r2SCAN+rVV10 predicts that the (100) surface plane of ScRuCoP<sub>2</sub> (I-4m2) (7.6 Å slab) has an E<sub>vac</sub> − E<sub>F</sub> of 4.50 eV.

BLYP gives the (11-20) surface plane of AlSnS<sub>2</sub> (R-3m) (6.9 Å slab) an E<sub>vac</sub> − E<sub>F</sub> of 5.21 eV.